Within DFT-PBEsol, sinoite (disilicon dinitride oxide) is found to have an average electron effective mass of 0.46 m_e. Ca2Mg4AsBi3 in Cm, #8 (-2.4% uniaxial deformation along [001]) was studied in DFT-PBE, where its average electron effective mass equals 0.06 m_e.